Computed values

According to r²SCAN, Li5H4F in R-3m has a mean Bader charge (Li) of 0.88 e, a mean Bader charge (H) of -0.87 e and a mean Bader charge (F) of -0.94 e.
At the r²SCAN level, Ni2Zr3Si4 in C2/m shows a mean Bader charge (Zr) of 1.53 e, a mean Bader charge (Ni) of -0.87 e and a mean Bader charge (Si) of -0.71 e.